First-principles data

Compound  Case  Functional  Remark  Lower bound of log10 of the Cu(111)-to-hydroxylated-Si3N4 uptake-rate ratio at 150 °C  Lower bound of log10 of the Cu(111)-to-hydroxylated-Si3N4 uptake-rate ratio at 250 °C  Lower bound of log10 of the Cu(111)-to-hydroxylated-Si3N4 uptake-rate ratio at 350 °C  Upper limit of log10(uptake rate on Cu(111) / uptake rate on hydroxylated Si3N4) at 150 °C  Upper limit of log10(uptake rate on Cu(111) / uptake rate on hydroxylated Si3N4) at 250 °C  Upper limit of log10(uptake rate on Cu(111) / uptake rate on hydroxylated Si3N4) at 350 °C
bare Cu(111) versus β-Si3N4(0001) with 6.0 OH and 6.0 NH per nm²  initial uptake of HfCl4 after the inhibitor pyridine (100 Pa; a layer with a one-molecule gap in each cell wherever it stays), precursor at 10 Pa  transition-state theory on rev-vdW-DF2//r²SCAN+rVV10 (no better than guessing on published processes)  this method missed its lab check on sticking probabilities; first steps on ideal surfaces, not a film's selectivity; the limits are for a further step that takes 1 s or no time; the slab has a lower form; this approach missed its lab check on selectivity; uptake on Cu(111) is rough; uptake on hydroxylated Si3N4 may be too low  -8.8  -1.8  -3.3  9.2  8.4  7.7